DFT results

At the SevenNet-0 (machine-learned potential) level, chalcopyrite CdSiAs<sub>2</sub> shows a bulk modulus B<sub>0</sub> of 58 GPa. According to EAM (force field), FeCu<sub>3</sub> (P4/mmm, no. 123) has a bulk modulus B<sub>0</sub> of 133 GPa. According to PET-MAD-S 1.6 (machine-learned potential), HfMgB4 (Immm) has a bulk modulus B<sub>0</sub> of 162 GPa. At the MACE-MPA-0+D3(BJ) (machine-learned potential) level, In<sub>3</sub>Sb<sub>3</sub>SeS<sub>8</sub> (Cm, no. 8) shows a bulk modulus B<sub>0</sub> of 41 GPa. At the MACE-MPA-0 (machine-learned potential) level, Si<sub>2</sub>CO<sub>6</sub> (C2, no. 5) shows a bulk modulus B<sub>0</sub> of 90 GPa. According to DFT (LDA), Ni<sub>2</sub>GeSi (Pmm2, no. 25) has a bulk modulus B<sub>0</sub> of 184 GPa. At the PET-OMat-S (machine-learned potential) level, TiMoC (P3m1) shows a bulk modulus B<sub>0</sub> of 210 GPa. At the PET-MAD-S 1.6 (machine-learned potential) level, YBi3Cl12 (Im-3m) shows a bulk modulus B<sub>0</sub> of 36 GPa. At the DFT (PBEsol) level, InGa<sub>2</sub>Sb<sub>3</sub> (I-4m2, no. 119) shows a bulk modulus B<sub>0</sub> of 48 GPa. At the SevenNet-0 (machine-learned potential) level, Bi<sub>2</sub>FeRuO<sub>6</sub> (R3, no. 146) shows a bulk modulus B<sub>0</sub> of 84 GPa. At the DFT (PBEsol) level, Pb3Sn3S3Te2Se (Cm) shows a bulk modulus B<sub>0</sub> of 47 GPa. At the PET-MAD-S 1.6 (machine-learned potential) level, Mg<sub>4</sub>Ge<sub>2</sub>SnSiN<sub>8</sub> (P1, no. 1) shows a bulk modulus B<sub>0</sub> of 152 GPa. At the PET-OMat-S (machine-learned potential) level, SnPb3SSe2Te (Pmmm) shows a bulk modulus B<sub>0</sub> of 46 GPa. At the PET-OMat-S (machine-learned potential) level, WVO4 (Cmmm) (remark: doubtful: it relaxed to a cell whose proportions differ from the given one's by over 8%) shows a bulk modulus B<sub>0</sub> of 211 GPa. At the GFN1-xTB (tight binding) level, Ge5Si9 (Imm2) shows a bulk modulus B<sub>0</sub> of 80 GPa. According to PET-OMat-S+D3(BJ) (machine-learned potential), Cd6MgHg5S6Te6 (P31m) has a bulk modulus B<sub>0</sub> of 46 GPa. At the PET-OMAD-S+D3(BJ) (machine-learned potential) level, ZrTiN<sub>2</sub>Cl<sub>2</sub> (P2/m, no. 10) shows a bulk modulus B<sub>0</sub> of 65 GPa. At the MACE-MPA-0 (machine-learned potential) level, MoB<sub>4</sub> (Immm, no. 71) shows a bulk modulus B<sub>0</sub> of 273 GPa. According to DFT (r2SCAN), Sn (I4/mmm, no. 139) has a bulk modulus B<sub>0</sub> of 39 GPa. Experiment gives Sn (β, I41/amd) a bulk modulus of 58.2 GPa (293 K). At the SevenNet-l3i5+D3(BJ) (machine-learned potential) level, rhombohedral Al₂GaInO₆ (R3, #146) shows a bulk modulus B<sub>0</sub> of 200 GPa. According to MACE-MPA-0 (machine-learned potential), Ta<sub>2</sub>VC<sub>3</sub> (P-3m1, no. 164) has a bulk modulus B<sub>0</sub> of 328 GPa. At the PET-MAD-S 1.6 (machine-learned potential) level, CsPbCl<sub>2</sub>F (Cmmm, no. 65) shows a bulk modulus B<sub>0</sub> of 23 GPa. At the PET-OMat-S (machine-learned potential) level, SnC3Si8 (Cm) shows a bulk modulus B<sub>0</sub> of 66 GPa. According to PET-OMat-S (machine-learned potential), Sr<sub>2</sub>Pd<sub>3</sub>Pt (R-3m, no. 166) has a bulk modulus B<sub>0</sub> of 87 GPa.